hydrogen interstitial close to the amorphous Al2O3/amorphous InGa3Zn2O8 interface, host a-InGa3Zn2O8, depth from interface 1: 0.6 Å, bonded neighbors: 1 O at q = +1, 1 Ga and 1 Zn at q = -1
functional: TASK
remark: one site in one model; one charge is only metastable; the H stays a proton, with its electrons on the stack's own atoms; not converged with the cell's size; the same calculation in HSE06 missed its lab check
defect level (+1/0) above E_V of a-InGa3Zn2O8: 4.99 eV

an O vacancy near the interface of amorphous HfO2 on amorphous InGa3Zn2O8, 0.7 Å into the amorphous InGa3Zn2O8 from interface 2, at a site bonded to 1 Ga + 1 Hf + 1 Zn
functional: HSE06
remark: one site in one model; a metastable level; the glass itself may hold the carrier; this method missed its lab check
defect level (+1/0) above E_V of a-InGa3Zn2O8: 2.61 eV
(+1/0) charge transition level below the CBM of amorphous InGa3Zn2O8: 0.26 eV
defect level (+1/0) above E_V of a-HfO2: 2.52 eV
(+1/0) charge transition level below the CBM of amorphous HfO2: 3.03 eV